First-principles data

tetragonal intermetallic Pt₂CuGa (P4/mmm) | r2SCAN | bulk modulus 213 GPa
Tl3F4 (R-3m) | r2SCAN | nearest neighbours (Tl–F) 2.19 Å
tetragonal MgGaCrO₄ (magnesium gallium chromium oxide) (P4₁22) | r²SCAN+U | electrons per atom (filled shells, O 2p) 5.1 | band centre from the valence band top (filled shells, O 2p) -3.04 eV
orthorhombic Rb₃TcO₃ (rubidium technetium oxide) (Cmcm) | r²SCAN shifted to the HSE06 gap | refractive index at long wavelengths 1.83 | electronic permittivity 3.36 | refractive index at 589 nm 1.90 | birefringence at long wavelengths 0.076 | birefringence at 589 nm 0.119 | Abbe number 17
trigonal Sc₃PS₂ (P-3m1) | r2SCAN | interband ε2 (0.5 eV) 2.8 | interband ε2 (0.75 eV) 1.4 | interband ε2 (1 eV) 1.1 | interband ε2 (1.25 eV) 0.98 | interband ε2 (1.5 eV) 1.1 | interband ε2 (2 eV) 2.0
tetragonal HfIr₂Si₂ (hafnium iridium silicide) (I4/mmm) | r2SCAN | electrons per atom (filled shells, Hf 5d) 3.0 | band centre from the Fermi level (filled shells, Hf 5d) -3.16 eV | electrons per atom (filled shells, Ir 5d) 8.1 | band centre from the Fermi level (filled shells, Ir 5d) -4.13 eV | electrons per atom (filled shells, Si 3p) 2.9 | band centre from the Fermi level (filled shells, Si 3p) -5.27 eV
orthorhombic intermetallic TiTa₅W₆ (Immm) | r2SCAN | width of hyperbolic range 0.00 eV | mean interband ε2 from 800 to 2500 nm 20
tetragonal Sr₂RhAuC (strontium rhodium gold carbide) (P4/mmm) | r2SCAN | unscreened plasma energy of free electrons 4.36 eV | least unscreened plasma energy over polarisations 2.26 eV | lowest plasmon 9.56 eV | plasmonic quality −ε1/ε2 at 633 nm 0.09 | sunlight absorbed by an opaque piece 50 % | daylight through a 10 nm film 37 %
hexagonal tin ditelluride (P6₃mc) | r²SCAN+rVV10 | electrons per atom (filled shells, Sn 5s) 1.5 | band centre from the Fermi level (filled shells, Sn 5s) -7.55 eV | electrons per atom (filled shells, Sn 5p) 2.3 | electrons per atom (filled shells, Te 5s) 1.8 | band centre from the Fermi level (filled shells, Te 5s) -10.85 eV | electrons per atom (filled shells, Te 5p) 4.2
monoclinic BiRuO₄ (bismuth ruthenium oxide) (P2₁/c) | r2SCAN | mean spins with what they induce (Ru) 2.44 μB
monoclinic K₂PbCl₈ (potassium lead chloride) (C2/m) | r²SCAN+rVV10 | electrons per atom (filled shells, K 3p) 6.0 | band centre from the valence band top (filled shells, K 3p) -11.50 eV | electrons per atom (filled shells, Pb 6s) 1.3 | band centre from the valence band top (filled shells, Pb 6s) -7.85 eV | electrons per atom (filled shells, Pb 6p) 1.6 | electrons per atom (filled shells, Cl 3p) 5.4
monoclinic Mn₅CrO₈ (manganese chromium oxide) (C2/m) | r²SCAN+U | electrons per atom (filled shells, Mn 3d) 5.0 | band centre from the valence band top (filled shells, Mn 3d) -3.29 eV | electrons per atom (filled shells, Cr 3d) 4.1 | band centre from the valence band top (filled shells, Cr 3d) -2.39 eV | electrons per atom (filled shells, O 2p) 5.1 | band centre from the valence band top (filled shells, O 2p) -3.94 eV
monoclinic C₁₄H₂₀Cl₂N₂Na₂O₇S₂ (C2) | r²SCAN+rVV10 | electron mass within layers 6.0 m_e | electron density of states mass 8.0 m_e | effective density of conduction states at 300 K 5.7e+20 per cm³ | distance to the next conduction band 0.06 eV | hole density of states mass 26 m_e | effective density of valence states at 300 K 3.3e+21 per cm³
Sc2Al3Si2 (C2/m) | r2SCAN | absorption of a small sphere in water (400 to 700 nm) 11 μm²/μm³ | absorption of a small sphere in water (700 to 1350 nm) 4.3 μm²/μm³
triclinic Ba₁₁Ta₆S₂₆ (barium tantalum sulfide) (P1) | r²SCAN+rVV10 | electron mass (at 7° from a) 0.45 m_e | electron mass (at 7° from b) 0.54 m_e | electron mass (at 2° from the normal to the ab plane) 1.2 m_e
trigonal CsKNaAs (cesium potassium sodium arsenide) (P-3m1) | r²SCAN+rVV10 | electron mass (in the ab plane) 0.17 m_e | electron mass (along c) 0.24 m_e
tetragonal intermetallic LaAgBi₂ (P4/nmm) | r²SCAN+rVV10 | states at Fermi level with spin-orbit coupling 0.24 per eV per atom
tetragonal intermetallic Ca₄YIn₅ (P4/mmm) | r2SCAN | interband ε2 (3 eV) 8.7 | interband ε2 (5 eV) 5.2
trigonal KPbInBr₆ (potassium lead indium bromide) (P-31c) | r²SCAN+rVV10 | hole mass (in the ab plane) 6.3 m_e | hole mass (along c) 8.4 m_e
BaSr(O2)2 (C2/m) | r2SCAN | bulk over shear modulus 2.18 | longitudinal sound speed 4.19 km/s | transverse sound speed 2.24 km/s | mean sound speed 2.50 km/s | Debye temperature 298 K | minimum lattice thermal conductivity 0.77 W/(m K)
monoclinic C₁₀H₄Br₂O₃ (P2₁/c) | r²SCAN+rVV10 | mean Bader basin volume (C) 9.0 Å³ | mean Bader basin volume (H) 5.7 Å³ | mean Bader basin volume (O) 16.9 Å³ | mean Bader basin volume (Br) 32.6 Å³
monoclinic intermetallic La₈CuAg₂ (C2/m) | r2SCAN | electrons per atom (filled shells, La 5d) 2.3 | band centre from the Fermi level (filled shells, La 5d) -1.18 eV | electrons per atom (filled shells, La 4f) 0.1 | band centre from the Fermi level (filled shells, La 4f) -0.91 eV | electrons per atom (filled shells, Cu 3d) 9.7 | band centre from the Fermi level (filled shells, Cu 3d) -3.09 eV
SrLa(BO3)2 (C2/c) | r2SCAN | volume 13.8 Å³/atom
tetragonal NaAgPdCl₆ (sodium silver palladium chloride) (P4₂nm) | r2SCAN | hole mass (in the ab plane) 3.9 m_e | hole mass (along c) 5.9 m_e
tetragonal SrLaSe₂ (strontium lanthanum selenide) (P4/mmm) | r²SCAN+rVV10 | shear modulus 35.6 GPa | Young's modulus 89.4 GPa | Poisson ratio 0.26 | density 5.52 g/cm³ | hydrostatic bulk modulus 61.3 GPa | universal anisotropy index 1.7
orthorhombic intermetallic Ba₃Au₂Al₉ (Immm) | r2SCAN | reflectance (450 nm) 61 % | reflectance (550 nm) 59 % | reflectance (633 nm) 55 % | reflectance (650 nm) 55 %
Mn2CrTi3(PO4)6 (R3) | r²SCAN+U | site moments (Cr) -2.40 μB
GeSeS (Pmm2) | r²SCAN+rVV10 shifted to the HSE06 gap | calculated onset above band gap 0.92 eV | onset of direct absorption at 10 per μm 3.35 eV | direct absorption at 589 nm 1.5 per μm | efficiency of an ideal solar cell 0.5 μm thick by direct absorption 12.3 %
monoclinic ordered K₁.₅Na₀.₅AgP (Pm) | r²SCAN+rVV10 | electron mass (along b) 0.17 m_e | electron mass (at 8° from [10−1]) 0.67 m_e | electron mass (at 9° from [101]) 0.79 m_e
β-tungsten hexachloride | r²SCAN+rVV10 | electron density of states mass 1.3 m_e | effective density of conduction states at 300 K 3.8e+19 per cm³ | distance to the next conduction band 0.12 eV | hole mass 2.7 m_e | hole density of states mass 3.7 m_e | effective density of valence states at 300 K 1.8e+20 per cm³
orthorhombic RbGdAgTe₃ (rubidium gadolinium silver telluride) (Cmcm) | r²SCAN+rVV10 | magnetisation 0.39 T | spin polarisation at Fermi level 34 %
orthorhombic Sr₆Mn₃FeO₁₄ (strontium manganese iron oxide) (Amm2) | HSE06 | calculated gap of one spin 1.93 eV